Computed values

Formula, Space group, System, Functional, Remark, Result
monoclinic ZrO2, P21/c, "As on O's site, on the O site with 4 Zr neighbours at a mean 2.21 Å, net spin 0 μB at charge +5 and 1 μB at charge +4, in a metastable form at charge +5", r2SCAN meta-GGA, "it has rearranged away from the named sites; one charge is never the lowest (negative U); an unsure charge correction; the carrier changes its orbital on the way; such barriers missed their lab check, and real ones can be far lower", Marcus capture barrier (electron capture at charge +5) 0.21 eV
cubic InP, F-43m, "Re_In, spin magnetic moments of 2 and 1 μB in charge states +2 and +1, respectively", r2SCAN meta-GGA, "such barriers missed their lab check, and real ones can be far lower", Marcus capture barrier (electron capture at charge +2) 1.97 eV; classical capture barrier from the configuration-coordinate curves (hole capture at charge +1) 0.00 eV; Marcus capture barrier (hole capture at charge +1) 0.00 eV